DFT results

According to r2SCAN, Zr3Ir2Zn [Pmma] has an occupation n_4d per Zr atom of 3.2, a mean energy of the filled zirconium 4d states measured from the Fermi level of -2.57 eV, an occupation n_5d per Ir atom of 7.9, a mean energy of the filled iridium 5d states measured from the Fermi level of -3.24 eV, an occupation n_3d per Zn atom of 9.9 and a mean energy of the filled zinc 3d states measured from the Fermi level of -7.36 eV.

At the r²SCAN+U level, orthorhombic Rb$_{2}$CoF$_{5}$ [No. 47] shows a main component V$_{zz}$ of the EFG tensor at Co of 20.2 ×10²¹ V/m², an EFG asymmetry parameter η at the Co site of 0.60, an unsigned quadrupole coupling constant (QCC) of Co of 205 MHz and a highest Co NQR frequency of 42.3 MHz.

According to r²SCAN+rVV10, monoclinic C$_{6}$H$_{4}$N$_{4}$O$_{3}$Zn [No. 14] has a minimum C–H interatomic distance of 1.08 angstrom, a minimum N–N interatomic distance of 1.14 angstrom, a minimum C–O interatomic distance of 1.25 angstrom, a minimum O–N interatomic distance of 1.32 angstrom, a minimum C–C interatomic distance of 1.37 angstrom and a minimum Zn–O interatomic distance of 1.99 angstrom.

At the r2SCAN level, tetragonal La$_{2}$Zn$_{3}$Ga$_{5}$ [No. 115] shows a spectral reflectance R(λ) at 450 nm of 60 %, a spectral reflectance R(λ) at 550 nm of 62 %, a spectral reflectance R(λ) at 633 nm of 62 % and a spectral reflectance R(λ) at 650 nm of 62 %.

At the r2SCAN level, orthorhombic Cu$_{2}$SiS$_{3}$ [No. 36] shows an electron effective mass along c of 0.55 m_e, an electron effective mass along a of 0.64 m_e and an electron effective mass along [010] of 0.76 m_e.

At the r²SCAN+rVV10 level, monoclinic PaTe$_{2}$Cl$_{2}$ [No. 12] shows an occupation n_6d per Pa atom of 2.5, an occupation n_5f per Pa atom of 1.7, a mean energy of the filled protactinium 5f states measured from the Fermi level of -1.66 eV, an occupation n_5s per Te atom of 1.8, a mean energy of the filled tellurium 5s states measured from the Fermi level of -11.14 eV and an occupation n_5p per Te atom of 4.1.

According to r2SCAN, tetragonal LaSc$_{2}$Co [No. 123] has an occupation n_5d per La atom of 2.7, a mean energy of the filled lanthanum 5d states measured from the Fermi level of -1.02 eV, an occupation n_4f per La atom of 0.1, a mean energy of the filled lanthanum 4f states measured from the Fermi level of -0.60 eV, an occupation n_3d per Sc atom of 1.8 and a mean energy of the filled scandium 3d states measured from the Fermi level of -1.46 eV.

According to r²SCAN+U, AgCuZnF6 [C2/c] has an occupation n_4d per Ag atom of 9.3, a mean energy of the filled silver 4d states measured from the valence band edge of -2.10 eV, an occupation n_3d per Cu atom of 9.1, a mean energy of the filled copper 3d states measured from the valence band edge of -3.05 eV, an occupation n_3d per Zn atom of 9.9 and a mean energy of the filled zinc 3d states measured from the valence band edge of -3.51 eV.

According to r2SCAN, Sr3CuNb2O9 [C2/m] has a V/N of 13 Å³ per atom.

At the r2SCAN level, tetragonal Y$_{2}$Pt$_{9}$Sb [No. 123] shows a spectral reflectance R(λ) at 450 nm of 60 %, a spectral reflectance R(λ) at 550 nm of 55 %, a spectral reflectance R(λ) at 633 nm of 52 % and a spectral reflectance R(λ) at 650 nm of 51 %.

According to r2SCAN, tetragonal ScRu$_{2}$RhC [No. 123] has a V/N of 13 Å³ per atom.

At the r2SCAN level, monoclinic Ba$_{2}$In$_{2}$Ga [No. 12] shows a shear modulus of 18.8 GPa, an E-modulus of 46.6 GPa, a negative ratio of transverse to axial strain of 0.24, a density ρ of 5.31 g/cm3, a hydrostatic bulk modulus of 29.4 GPa and an A$_{U}$ of 0.41.

According to r2SCAN, Mg3(BO3)F3 [P63/m] has a main component V$_{zz}$ of the EFG tensor at F of -4.27 ×10²¹ V/m² and an EFG asymmetry parameter η at the F site of 0.07.

At the r2SCAN level, tetragonal Sc$_{5}$Pt$_{4}$Au [No. 123] shows a reflection dip wavelength λ$_{dip}$ of 440 nm and a reflectance at the dip minimum of 15 %.

At the r2SCAN level, tetragonal NaReF$_{8}$ [No. 129] shows an n-type DOS effective mass of 16 m_e, a 300 K effective density of conduction-band states N$_{C}$ of 1.7e+21 per cm³, a spacing of the two lowest CBs of 0.00 eV, a hole mass of 7.6 m_e, a m*$_{DOS}$,h of 8.9 m_e and a N$_{V}$ (300 K) of 6.6e+20 per cm³.

According to HSE06, RbZnPO4 [P21] has a theoretical minimum vertical gap between the valence and conduction bands of 5.70 eV and a theoretical E$_{g}$ (with SOC) of 5.70 eV.

According to r2SCAN, tetragonal Mg$_{3}$(AsO$_{4}$)$_{2}$ [No. 82] has a B$_{0}$ of 119 GPa.

According to r²SCAN+rVV10, trigonal Ca$_{2}$PoI$_{2}$ [No. 164] has a main component V$_{zz}$ of the EFG tensor at I of -3.05 ×10²¹ V/m², an EFG asymmetry parameter η at the I site of 0.00, an unsigned quadrupole coupling constant (QCC) of I of 50.8 MHz and a highest I NQR frequency of 15.2 MHz.

At the r2SCAN level, tetragonal LaMn$_{9}$Si$_{4}$ [No. 140] shows an occupation n_5d per La atom of 2.4, a mean energy of the filled lanthanum 5d states measured from the Fermi level of -2.59 eV, an occupation n_4f per La atom of 0.2, a mean energy of the filled lanthanum 4f states measured from the Fermi level of -1.82 eV, an occupation n_3d per Mn atom of 5.8 and a mean energy of the filled manganese 3d states measured from the Fermi level of -2.67 eV.

At the r2SCAN level, Zr2AlGe [P21/m] shows a theoretical bandgap of 0.0 eV.

At the r²SCAN shifted to the HSE06 gap level, trigonal CdTaSbO$_{6}$ [No. 163] shows a direct absorption onset at α = 1 μm⁻¹ of 4.84 eV, a theoretical absorption threshold measured from the band-gap energy of 0.56 eV, a direct absorption onset at α = 10 μm⁻¹ of 5.41 eV, a direct-transition absorption coefficient α(589 nm) of 0.00 per μm and an ideal solar cell efficiency η (thickness L = 0.5 μm, direct absorption) of 0.0 %.

At the r²SCAN+rVV10 level, orthorhombic KLa$_{2}$AgS$_{4}$ [No. 63] shows an energy above hull (E$_{hull}$) of 19 meV/atom, a cohesive energy E$_{c}$ of 5.02 eV/atom and a density ρ of 4.32 g/cm3.

At the r2SCAN level, orthorhombic LiBaMoN$_{3}$ [No. 63] shows an energy above hull (E$_{hull}$) of 29 meV/atom, a cohesive energy E$_{c}$ of 4.81 eV/atom and a density ρ of 5.61 g/cm3.

According to r²SCAN+rVV10, Rb4GeBr6 [R-3c] has a minimum Ge–Br interatomic distance of 2.84 angstrom and a minimum Rb–Br interatomic distance of 3.35 angstrom.